formula	symmetry	theory	result
Cd2As2O7	P-1, triclinic	PBE0-1/3	calculated minimum vertical band gap 5.511 eV; median energy of optical excitations 13.01 eV
Cs2PdTe2	Immm	PBEsol	calculated minimum vertical band gap 1.304 eV